Relaxed structures from a DFT study of these cases:
- W on Ga's site with added H near the interface of amorphous SiO2 on β-Ga2O3(-201)
- W on Ga's site near the interface of amorphous SiO2 on β-Ga2O3(-201)

They can include metastable forms and reference structures, such as a clean host or a free molecule. Learned potentials proposed many of the starting structures, and made any amorphous part.

A periodic cell (Ga59HO156Si33W, charge +1, net moment 3 μB), relaxed in r2SCAN:
250
Lattice="10.5862 0 0 0.3246 10.5813 0 0 0 27.0751" pbc="T T T"
Ga 4.111 6.851 0.303
Ga 8.008 0.611 0.371
Ga 10.281 2.906 0.633
Ga 1.775 4.781 0.685
O 9.797 1.124 0.839
O 3.527 5.184 0.858
O 5.836 7.189 0.903
O 8.065 9.412 0.899
O 1.44 3.05 1.132
O 8.98 6.547 1.051
O 2.079 0.348 1.222
Ga 6.391 8.855 1.309
O 10.773 8.9 1.263
O 6.965 1.654 1.425
O 3.05 8.018 1.383
O 4.135 2.399 1.482
O 6.314 4.494 1.466
O 5.153 10.13 1.519
O 9.095 3.87 1.587
O 0.852 5.991 1.694
Ga 4.576 4.108 2.218
Ga 0.17 0.098 2.272
Ga 5.334 1.229 2.337
Ga 7.463 3.255 2.307
Ga 6.605 6.124 2.329
Ga 9.051 8.476 2.27
Ga 2.492 2.114 2.408
Ga 1.493 7.564 2.422
Ga 3.541 9.626 2.406
Ga 9.714 5.476 2.533
O 7.218 8.012 2.977
O 0.808 1.537 3.323
O 1.724 9.331 3.325
O 9.544 10.07 3.267
O 3.005 3.691 3.416
O 5.105 5.694 3.4
O 10.059 7.302 3.417
O 3.506 0.759 3.457
O 5.804 2.889 3.463
O 7.977 5.33 3.458
O 6.375 0.119 3.65
O 8.543 2.306 3.676
O 4.547 8.562 3.682
O 0.145 4.407 3.754
O 2.33 6.559 3.797
Ga 8.049 0.624 4.159
Ga 10.248 2.702 4.195
Ga 1.865 4.836 4.233
Ga 4.06 6.891 4.254
Ga 6.213 9.056 4.252
Ga 1.561 9.436 5.21
Ga 3.431 0.952 5.294
Ga 5.619 3.089 5.264
Ga 7.804 5.23 5.293
Ga 9.961 7.331 5.278
O 5.107 1.423 5.891
O 7.293 3.574 5.902
O 9.48 5.673 5.922
O 1.047 7.793 5.868
O 3.229 9.861 5.857
O 0.076 0.052 6.008
O 7.906 0.736 6.047
O 8.746 8.513 6.001
O 2.279 2.162 6.069
O 10.114 2.834 6.077
O 4.471 4.259 6.098
O 1.713 4.934 6.106
O 6.619 6.413 6.055
O 3.877 7.038 6.105
O 6.034 9.166 6.084
Ga 9.408 10.057 7.015
Ga 6.117 0.371 7.107
Ga 0.723 1.578 7.062
Ga 8.327 2.47 7.073
Ga 2.922 3.673 7.11
Ga 10.536 4.559 7.105
Ga 5.083 5.792 7.096
Ga 2.113 6.679 7.07
Ga 7.231 7.931 7.106
Ga 4.26 8.811 7.092
O 9.529 1.237 8.078
O 1.137 3.333 8.15
O 3.318 5.429 8.126
O 0.575 6.091 8.139
O 5.467 7.548 8.09
O 2.718 8.21 8.114
O 7.64 9.703 8.063
O 4.889 10.349 8.14
O 6.804 1.88 8.199
O 8.977 3.956 8.192
O 10.42 8.977 8.244
O 1.727 0.523 8.317
O 3.933 2.618 8.392
O 6.08 4.753 8.409
O 8.256 6.835 8.362
Ga 9.975 7.295 8.812
Ga 1.532 9.42 8.795
Ga 7.791 5.141 8.924
Ga 3.405 0.946 8.984
Ga 5.61 3.057 8.985
Ga 9.38 1.379 9.912
Ga 5.27 7.742 9.913
Ga 7.419 9.935 9.909
Ga 1.001 3.444 10.013
Ga 3.165 5.538 9.957
O 6.941 8.247 10.416
O 9.155 10.296 10.4
O 0.433 1.814 10.598
O 2.665 3.908 10.628
O 4.789 6.083 10.643
O 1.339 9.493 10.643
O 9.934 7.387 10.685
O 4.179 8.945 10.705
O 3.163 1.154 10.807
O 7.629 5.066 10.827
O 2.078 6.801 10.755
O 5.973 0.422 10.852
O 5.55 3.211 10.861
O 10.403 4.61 10.904
O 8.342 2.283 11.279
W 8.038 7.015 11.605
Ga 10.264 9.241 11.554
Ga 0.575 6.18 11.694
Ga 2.624 8.453 11.673
Ga 1.528 0.741 11.913
Ga 5.785 4.829 11.86
Ga 3.58 2.803 12.017
Ga 8.866 4.073 11.958
H 4.185 6.749 12.042
Ga 4.689 10.446 11.985
Ga 6.426 1.852 12.05
O 8.757 8.72 12.51
O 10.436 0.176 12.646
O 6.381 6.379 12.714
O 2.951 9.989 12.712
O 4.757 1.566 12.843
O 0.801 7.866 12.816
Ga 9.158 1.392 12.929
O 1.966 2.316 12.948
O 4.213 4.416 12.898
O 3.787 7.17 12.864
O 1.479 5.149 13.021
O 9.079 5.829 12.989
O 6.943 3.622 13.207
O 5.755 9.343 13.211
O 7.508 0.764 13.372
O 9.726 3.078 13.363
Ga 7.536 9.54 13.554
Ga 3.119 5.638 13.74
Ga 0.874 3.539 13.755
Ga 5.578 7.622 13.835
Si 8.478 6.506 14.429
Si 0.619 7.877 14.446
O 7.449 7.809 14.548
Si 6.98 3.824 14.86
O 1.749 6.841 15.026
O 9.847 7.184 15.018
O 0.896 9.367 14.951
O 7.804 5.216 15.169
O 4.709 7.265 15.364
O 7.655 2.513 15.541
O 0.742 4.212 15.457
O 9.24 0.339 15.624
O 5.5 3.957 15.551
O 3.152 5.125 15.71
Si 1.507 5.505 15.984
Si 0.479 10.413 16.11
O 1.117 1.132 16.303
Si 8.091 1.22 16.404
O 3.22 2.744 16.432
Si 4.178 4.034 16.46
Si 4.771 8.021 16.767
O 6.83 0.309 16.875
O 3.826 9.355 16.863
O 6.308 8.46 17.11
Si 2.086 1.986 17.314
O 0.929 6.006 17.369
O 0.511 9.515 17.439
O 8.885 1.678 17.722
O 4.455 4.514 17.982
O 4.187 7.079 17.96
Si 6.711 9.757 17.99
O 8.084 4.127 18.157
O 2.972 1.039 18.251
O 1.264 2.96 18.318
Si 3.764 10.095 18.323
O 9.1 6.427 18.67
Si 4.839 5.88 18.818
O 6.438 6.11 18.766
Si 10.718 6.284 18.764
O 5.328 10.101 18.821
Si 8.419 2.712 18.859
Si 0.963 9.198 18.964
O 7.957 9.486 18.998
Si 7.867 5.451 19.075
O 2.553 9.416 19.181
O 0.699 7.658 19.34
O 7.035 2.201 19.537
Si 0.586 3.443 19.727
O 0.496 5.055 19.721
O 10.507 10.109 19.82
O 9.682 2.82 19.856
O 4.285 5.909 20.332
Si 8.961 9.786 20.254
O 7.859 4.971 20.616
Si 6.904 1.561 21.034
O 8.053 0.445 21.082
O 1.383 3.066 21.054
O 5.448 0.9 21.252
O 9.074 8.554 21.3
O 3.284 10.306 21.717
Si 4.37 5.599 21.944
Si 7.275 4.356 22.007
O 7.305 2.736 22.063
Si 4.11 0.833 22.16
O 3.521 2.317 22.187
O 5.711 4.724 22.16
Si 2.311 3.354 22.344
O 3.001 4.816 22.337
O 0.863 8.81 22.526
Si 9.802 8.67 22.756
Si 2.143 9.794 22.817
O 4.503 6.888 22.919
O 8.251 4.934 23.146
O 1.171 0.6 23.307
O 9.256 10.025 23.482
O 9.303 7.361 23.571
O 4.55 0.513 23.68
O 1.44 3.116 23.715
O 3.051 9.2 24.012
Si 8.257 6.228 24.12
O 6.72 6.643 24.255
Si 0.903 1.74 24.395
Si 5.209 7.186 24.382
Si 4.392 9.901 24.639
O 9.909 1.618 24.744
O 5.513 8.767 24.661
Si 8.983 0.255 24.88
O 8.719 5.796 25.593
O 4.269 6.673 25.579
O 7.666 0.729 25.658
O 1.654 1.449 25.819
O 9.921 9.706 25.895
O 4.073 10.491 26.115
O 0.234 7.237 26.301
O 1.8 9.39 26.328
Si 2.252 0.186 26.661
O 10.72 4.642 26.707
Si 0.368 8.79 26.682
Si 9.788 6.046 26.753

A periodic cell (Ga59HO156Si33W, charge +2), relaxed in r2SCAN:
250
Lattice="10.5862 0 0 0.3246 10.5813 0 0 0 27.0751" pbc="T T T"
Ga 4.106 6.826 0.299
Ga 8.003 0.598 0.363
Ga 10.275 2.896 0.63
Ga 1.77 4.767 0.688
O 9.788 1.116 0.842
O 3.52 5.169 0.878
O 5.828 7.171 0.904
O 8.063 9.4 0.895
O 8.984 6.543 1.058
O 2.074 0.345 1.22
O 1.427 3.043 1.15
Ga 6.387 8.839 1.284
O 10.774 8.893 1.263
O 6.963 1.639 1.426
O 3.045 7.999 1.383
O 4.128 2.389 1.486
O 6.31 4.484 1.474
O 5.149 10.113 1.514
O 9.093 3.856 1.597
O 0.851 5.969 1.713
Ga 4.57 4.095 2.223
Ga 0.158 0.088 2.269
Ga 5.329 1.216 2.327
Ga 7.457 3.24 2.304
Ga 6.597 6.114 2.336
Ga 9.047 8.458 2.261
Ga 2.484 2.1 2.409
Ga 1.487 7.552 2.42
Ga 3.53 9.614 2.39
Ga 9.709 5.459 2.535
O 7.208 8.001 2.974
O 0.799 1.518 3.336
O 1.715 9.317 3.327
O 9.535 10.054 3.271
O 3 3.672 3.433
O 5.099 5.682 3.413
O 10.054 7.29 3.421
O 3.495 0.744 3.454
O 5.799 2.878 3.464
O 7.973 5.322 3.465
O 6.359 0.119 3.66
O 8.529 2.296 3.694
O 4.524 8.558 3.689
O 10.714 4.397 3.78
O 2.312 6.554 3.817
Ga 8.04 0.608 4.157
Ga 10.239 2.685 4.2
Ga 1.854 4.824 4.228
Ga 4.047 6.882 4.247
Ga 6.196 9.049 4.229
Ga 1.549 9.425 5.202
Ga 3.407 0.948 5.283
Ga 5.61 3.073 5.259
Ga 7.803 5.2 5.293
Ga 9.961 7.312 5.274
O 5.081 1.415 5.896
O 7.279 3.556 5.927
O 9.467 5.666 5.947
O 1.036 7.788 5.894
O 3.209 9.858 5.867
O 0.07 0.034 6.029
O 8.754 8.498 6.012
O 7.892 0.707 6.059
O 2.257 2.148 6.081
O 10.095 2.814 6.092
O 4.462 4.241 6.105
O 1.699 4.925 6.114
O 6.615 6.385 6.06
O 3.875 7.031 6.11
O 6.028 9.149 6.073
Ga 9.413 10.042 7.02
Ga 6.103 0.351 7.079
Ga 0.704 1.565 7.079
Ga 8.319 2.444 7.088
Ga 2.905 3.659 7.101
Ga 10.527 4.542 7.105
Ga 5.076 5.771 7.083
Ga 2.107 6.668 7.07
Ga 7.233 7.906 7.07
Ga 4.251 8.803 7.069
O 9.507 1.214 8.112
O 3.309 5.422 8.124
O 5.475 7.543 8.09
O 2.727 8.194 8.139
O 7.618 9.655 8.065
O 4.888 10.327 8.148
O 6.779 1.844 8.204
O 1.115 3.322 8.164
O 8.97 3.942 8.211
O 0.573 6.069 8.172
O 1.714 0.513 8.333
O 10.406 8.961 8.277
O 3.909 2.614 8.394
O 6.068 4.75 8.42
O 8.239 6.834 8.374
Ga 9.964 7.272 8.813
Ga 1.526 9.408 8.796
Ga 7.786 5.131 8.916
Ga 3.397 0.936 8.97
Ga 5.595 3.046 8.96
Ga 3.108 5.528 9.943
Ga 5.166 7.726 9.866
Ga 7.407 9.939 9.859
Ga 9.323 1.388 9.961
Ga 0.952 3.438 10.02
O 9.114 10.281 10.417
O 6.939 8.151 10.458
O 0.396 1.81 10.618
O 2.611 3.915 10.643
O 4.732 6.087 10.636
O 9.876 7.398 10.713
O 4.174 8.936 10.731
O 1.326 9.509 10.654
O 3.166 1.15 10.805
O 5.489 3.197 10.841
O 7.573 5.13 10.841
O 2.037 6.811 10.754
O 5.967 0.336 10.862
O 10.341 4.594 10.963
O 8.186 2.363 11.113
W 7.975 7.064 11.559
Ga 10.253 9.272 11.56
Ga 0.548 6.181 11.694
Ga 2.595 8.461 11.69
Ga 5.764 4.822 11.821
Ga 1.506 0.758 11.899
Ga 8.782 3.96 11.934
Ga 6.487 1.814 11.97
Ga 3.611 2.79 11.98
H 4.156 6.744 12.027
Ga 4.668 10.46 12.001
O 8.739 8.671 12.497
O 6.374 6.43 12.635
O 10.428 0.174 12.681
O 2.934 10.003 12.715
O 4.82 1.571 12.816
O 0.799 7.878 12.826
O 1.985 2.318 12.942
O 4.219 4.41 12.889
O 8.984 5.999 12.946
O 3.775 7.158 12.865
O 1.456 5.167 13.019
O 7.012 3.689 13.181
O 5.724 9.337 13.202
O 7.533 0.73 13.363
O 9.717 3.029 13.364
Ga 9.264 1.256 13.505
Ga 7.497 9.518 13.539
Ga 0.878 3.541 13.72
Ga 3.113 5.618 13.726
Ga 5.545 7.621 13.83
Si 8.473 6.59 14.455
Si 0.639 7.902 14.455
O 7.412 7.846 14.576
Si 7.012 3.885 14.834
O 1.742 6.85 15.033
O 9.843 7.258 15.027
O 0.924 9.397 14.961
O 7.851 5.262 15.16
O 0.755 4.207 15.43
O 4.711 7.269 15.374
O 9.358 0.547 15.486
O 7.673 2.552 15.504
O 5.537 4.026 15.517
O 3.159 5.14 15.687
Si 1.511 5.5 15.975
Si 0.571 10.481 16.097
O 1.218 1.174 16.282
Si 8.124 1.287 16.394
O 3.297 2.773 16.415
Si 4.221 4.085 16.444
O 6.938 0.281 16.825
Si 4.793 8.043 16.769
O 3.857 9.386 16.846
O 6.338 8.472 17.088
Si 2.169 2.037 17.315
O 0.926 5.989 17.356
O 0.456 9.631 17.438
O 8.949 1.717 17.688
O 4.49 4.564 17.961
O 4.216 7.124 17.98
Si 6.762 9.758 17.973
O 3.049 1.087 18.249
O 8.101 4.136 18.156
O 1.325 3.006 18.3
Si 3.805 10.132 18.306
O 9.123 6.429 18.682
Si 4.864 5.915 18.833
O 6.465 6.133 18.779
Si 10.74 6.3 18.762
O 5.379 10.129 18.785
Si 8.47 2.728 18.858
Si 0.963 9.255 18.951
O 7.998 9.486 18.983
Si 7.887 5.457 19.086
O 2.555 9.479 19.131
O 0.719 7.702 19.27
O 7.096 2.17 19.511
Si 0.647 3.474 19.723
O 0.549 5.087 19.729
O 9.745 2.84 19.834
O 10.515 10.134 19.841
O 4.297 5.923 20.338
Si 8.972 9.778 20.27
O 7.881 4.959 20.618
Si 6.904 1.557 21.018
O 1.451 3.067 21.033
O 8.024 0.413 21.101
O 5.423 0.944 21.2
O 9.102 8.534 21.293
O 3.283 10.319 21.712
O 7.312 2.732 22.041
Si 7.285 4.351 22.011
Si 4.381 5.606 21.954
Si 4.124 0.829 22.163
O 5.723 4.728 22.152
O 3.529 2.306 22.282
O 3.017 4.816 22.346
Si 2.326 3.356 22.366
O 0.878 8.806 22.527
Si 9.819 8.653 22.758
Si 2.153 9.797 22.823
O 4.516 6.893 22.93
O 8.258 4.92 23.153
O 1.179 0.598 23.322
O 9.259 10.004 23.478
O 4.635 0.441 23.643
O 9.32 7.341 23.567
O 1.406 3.126 23.706
O 3.071 9.201 24.007
Si 8.265 6.22 24.122
O 6.73 6.644 24.249
Si 0.881 1.747 24.393
Si 5.214 7.165 24.406
Si 4.41 9.894 24.645
O 9.886 1.612 24.727
O 5.499 8.735 24.756
Si 8.976 0.24 24.874
O 8.72 5.796 25.599
O 4.271 6.606 25.581
O 7.656 0.705 25.653
O 1.614 1.468 25.832
O 9.927 9.701 25.893
O 4.062 10.546 26.09
O 0.244 7.23 26.31
O 1.808 9.393 26.326
Si 2.242 0.204 26.653
O 10.717 4.634 26.714
Si 0.377 8.787 26.68
Si 9.791 6.043 26.756

A periodic cell (Ga59HO156Si33W, net moment 2 μB), relaxed in r2SCAN:
250
Lattice="10.5862 0 0 0.3246 10.5813 0 0 0 27.0751" pbc="T T T"
Ga 4.116 6.854 0.305
Ga 8.01 0.61 0.374
Ga 10.285 2.901 0.634
Ga 1.783 4.776 0.679
O 9.804 1.115 0.822
O 3.538 5.177 0.831
O 5.845 7.188 0.887
O 8.069 9.408 0.882
O 8.987 6.543 1.039
O 1.45 3.04 1.108
O 2.086 0.341 1.212
O 10.777 8.895 1.25
Ga 6.396 8.854 1.316
O 6.963 1.659 1.411
O 3.052 8.017 1.374
O 4.138 2.396 1.47
O 6.32 4.49 1.453
O 5.154 10.128 1.507
O 9.097 3.872 1.572
O 0.855 5.992 1.673
Ga 4.582 4.104 2.211
Ga 0.175 0.092 2.271
Ga 5.336 1.226 2.336
Ga 7.466 3.255 2.306
Ga 6.61 6.12 2.32
Ga 9.055 8.473 2.263
Ga 2.497 2.113 2.401
Ga 1.497 7.558 2.423
Ga 3.548 9.621 2.409
Ga 9.718 5.474 2.53
O 7.226 8.006 2.963
O 0.812 1.54 3.304
O 1.729 9.328 3.315
O 9.546 10.068 3.251
O 3.511 0.757 3.449
O 3.006 3.695 3.396
O 7.98 5.322 3.447
O 5.104 5.693 3.38
O 10.069 7.298 3.405
O 5.806 2.887 3.455
O 6.382 0.11 3.633
O 8.55 2.298 3.658
O 0.155 4.4 3.736
O 4.561 8.555 3.671
O 2.34 6.55 3.785
Ga 8.053 0.618 4.16
Ga 10.252 2.698 4.196
Ga 1.871 4.831 4.237
Ga 4.068 6.886 4.256
Ga 6.226 9.048 4.258
Ga 1.563 9.435 5.207
Ga 3.431 0.95 5.291
Ga 5.619 3.088 5.261
Ga 7.804 5.231 5.29
Ga 9.962 7.333 5.274
O 3.234 9.856 5.848
O 5.109 1.42 5.882
O 7.295 3.572 5.893
O 9.484 5.67 5.91
O 1.052 7.788 5.859
O 0.075 0.054 5.994
O 7.903 0.736 6.041
O 6.615 6.415 6.044
O 8.743 8.516 5.988
O 2.278 2.164 6.058
O 10.113 2.836 6.07
O 4.468 4.26 6.09
O 1.713 4.934 6.104
O 3.877 7.037 6.103
O 6.032 9.168 6.085
Ga 9.409 10.058 7.01
Ga 6.116 0.371 7.109
Ga 0.723 1.577 7.057
Ga 8.326 2.469 7.072
Ga 2.922 3.67 7.11
Ga 10.534 4.56 7.106
Ga 5.084 5.79 7.096
Ga 2.113 6.679 7.073
Ga 7.231 7.93 7.104
Ga 4.26 8.811 7.095
O 9.533 1.231 8.067
O 1.138 3.33 8.146
O 3.32 5.428 8.126
O 0.575 6.091 8.141
O 5.467 7.545 8.091
O 2.718 8.21 8.116
O 7.643 9.7 8.062
O 4.89 10.348 8.143
O 6.805 1.876 8.2
O 8.977 3.954 8.191
O 10.42 8.976 8.24
O 1.728 0.523 8.315
O 3.932 2.618 8.392
O 6.077 4.752 8.411
O 8.254 6.833 8.357
Ga 9.971 7.295 8.812
Ga 1.53 9.422 8.796
Ga 7.791 5.138 8.93
Ga 3.405 0.945 8.987
Ga 5.612 3.053 8.99
Ga 9.368 1.395 9.902
Ga 5.271 7.739 9.913
Ga 7.418 9.939 9.907
Ga 0.992 3.444 10.011
Ga 3.161 5.535 9.956
O 6.942 8.247 10.419
O 9.152 10.307 10.406
O 0.424 1.813 10.609
O 2.657 3.909 10.638
O 1.336 9.495 10.648
O 4.783 6.085 10.656
O 9.927 7.394 10.689
O 4.182 8.944 10.712
O 3.16 1.153 10.814
O 7.618 5.065 10.84
O 2.078 6.802 10.765
O 5.972 0.414 10.87
O 5.54 3.207 10.871
O 10.396 4.612 10.913
O 8.329 2.284 11.297
W 8.033 7.016 11.612
Ga 10.256 9.246 11.554
Ga 0.569 6.183 11.691
Ga 2.622 8.457 11.67
Ga 1.522 0.74 11.917
Ga 5.782 4.829 11.863
Ga 3.579 2.797 12.016
Ga 8.862 4.074 11.966
H 4.183 6.753 12.044
Ga 4.686 10.445 11.989
Ga 6.42 1.849 12.063
O 8.751 8.72 12.52
O 10.433 0.171 12.662
O 6.38 6.377 12.729
O 2.946 9.986 12.719
O 0.791 7.863 12.825
Ga 9.152 1.393 12.917
O 4.751 1.562 12.857
O 4.213 4.408 12.91
O 3.786 7.169 12.872
O 1.966 2.313 12.962
O 1.464 5.153 13.035
O 9.064 5.831 13.007
O 6.932 3.625 13.229
O 5.747 9.346 13.228
O 7.506 0.769 13.399
O 9.717 3.077 13.38
Ga 7.53 9.544 13.562
Ga 3.112 5.63 13.726
Ga 0.867 3.535 13.757
Ga 5.571 7.622 13.837
Si 8.467 6.509 14.44
Si 0.608 7.874 14.449
O 7.44 7.81 14.567
Si 6.976 3.829 14.873
O 1.74 6.846 15.041
O 9.838 7.185 15.034
O 0.892 9.364 14.962
O 7.799 5.219 15.194
O 4.708 7.271 15.376
O 0.742 4.207 15.47
O 9.232 0.329 15.65
O 7.651 2.522 15.568
O 5.498 3.957 15.575
O 3.147 5.13 15.728
Si 1.503 5.505 15.985
Si 0.474 10.408 16.115
O 1.11 1.128 16.318
Si 8.084 1.222 16.412
O 3.217 2.742 16.449
Si 4.17 4.038 16.468
Si 4.768 8.027 16.773
O 6.818 0.32 16.892
O 3.825 9.364 16.875
O 6.302 8.464 17.131
Si 2.077 1.987 17.322
O 0.927 6.005 17.377
O 0.514 9.509 17.447
O 8.877 1.673 17.738
O 4.445 4.515 17.996
O 4.183 7.087 17.971
Si 6.704 9.766 18.002
O 8.082 4.129 18.162
O 2.955 1.04 18.27
O 1.254 2.961 18.327
Si 3.759 10.099 18.334
O 9.093 6.433 18.67
Si 4.833 5.883 18.819
O 6.433 6.111 18.768
Si 10.712 6.287 18.763
O 5.322 10.111 18.837
Si 8.412 2.714 18.864
Si 0.963 9.195 18.969
O 7.952 9.494 19.009
Si 7.863 5.455 19.074
O 2.553 9.409 19.192
O 0.693 7.657 19.35
O 7.026 2.211 19.547
Si 0.574 3.448 19.732
O 0.48 5.059 19.727
O 10.511 10.111 19.825
O 9.672 2.824 19.866
O 4.284 5.911 20.335
Si 8.965 9.792 20.256
O 7.855 4.978 20.617
Si 6.91 1.565 21.042
O 8.066 0.457 21.083
O 1.369 3.077 21.061
O 5.462 0.891 21.267
O 9.074 8.559 21.299
O 3.295 10.304 21.707
Si 4.373 5.601 21.945
Si 7.278 4.36 22.009
O 3.525 2.325 22.147
O 7.31 2.741 22.07
Si 4.11 0.839 22.155
O 5.712 4.722 22.163
Si 2.315 3.356 22.339
O 3.004 4.818 22.34
O 0.868 8.81 22.516
Si 9.807 8.675 22.754
Si 2.148 9.795 22.808
O 4.51 6.892 22.91
O 8.258 4.938 23.143
O 1.178 0.605 23.283
O 9.263 10.03 23.474
O 9.312 7.362 23.564
O 4.524 0.543 23.686
O 1.459 3.111 23.716
O 3.055 9.201 24.001
Si 8.267 6.231 24.121
O 6.729 6.649 24.245
Si 0.918 1.732 24.391
Si 5.221 7.2 24.372
O 5.531 8.786 24.609
Si 4.395 9.905 24.63
O 9.925 1.613 24.736
Si 8.994 0.254 24.88
O 8.727 5.795 25.587
O 4.281 6.704 25.57
O 7.677 0.73 25.652
O 1.681 1.43 25.8
O 9.933 9.696 25.876
O 4.086 10.468 26.114
O 0.239 7.233 26.282
O 1.807 9.381 26.313
Si 2.264 0.171 26.66
O 0.143 4.638 26.691
Si 0.376 8.782 26.676
Si 9.801 6.04 26.751
